Crystal	Symmetry	Theory	5d-projected local density of states at the Fermi level per eV per barium atom	4s-projected local density of states at the Fermi level per eV per arsenic atom	4p-projected local density of states at the Fermi level per eV per arsenic atom	5s-projected local density of states at the Fermi level per eV per tellurium atom	5p-projected local density of states at the Fermi level per eV per tellurium atom
Ba<sub>2</sub>AsTe<sub>5</sub>	Cm	r²SCAN+rVV10	0.082	0.10	0.28	0.023	0.29